Calculated properties

Sr$_2$BN$_2$I in R$\bar{3}$m, no. 166 by PBEsol => calculated band gap 2.44 eV
In3P2As in Imm2 by PBEsol+D3 => calculated band gap 0.36 eV
Au$_3$InSb in P2/m, no. 10 by PBEsol => calculated band gap 0.00 eV
VNbO$_4$ in P$\bar{4}$2$_1$m, no. 113, moments aligned ferromagnetically by PBE+U => calculated band gap 1.48 eV
AlBNP in P$\bar{6}$m2, no. 187 by rVV10 => calculated band gap 0.83 eV
Pb$_2$AsVO$_6$ in Amm2, no. 38, with the lattice vectors of Pb$_2$SbVO$_6$ by WC => calculated band gap 0.00 eV
B3 aluminium antimonide, (111) plane strained biaxially by +4.5% by PBEsol => calculated band gap 0.33 eV [experimental value: unstrained AlSb (sphalerite, F-43m): band gap 1.6 eV (298 K)]
Sn7Si in P3m1, -0.75% biaxial strain in the (0001) plane by LDA => calculated band gap 0.00 eV
ordered Hg$_{0.5}$Cd$_{0.5}$Se in P3m1, no. 156 by HSEsol => calculated band gap 0.49 eV
CdSeO4 in Cmcm, on the lattice of ZnSeO4 by PBEsol+D3 => calculated band gap 2.02 eV
AlInO$_3$ in R3c, no. 161, at p = 10 GPa by HSE06@PBE => calculated band gap 4.03 eV
TiCo in R$\bar{3}$m, no. 166 by LDA => calculated band gap 0.00 eV [experimental value: TiCo (Pm-3m): band gap 0 eV (a metal, no gap)]
CsKPtF$_6$ in F$\bar{4}$3m, no. 216 by HSEsol => calculated band gap 4.96 eV
InAl2Sb3 in P3m1 by HSE06 => calculated band gap 1.14 eV
RbNa$_5$S$_6$ in Amm2, no. 38, (010) plane strained biaxially by +1.5% by LDA => calculated band gap 0.61 eV
A-type lutetium sesquioxide by HSE06@PBE => calculated band gap 5.81 eV [experimental value: Lu2O3 (cubic, Ia-3): band gap 5.8 eV]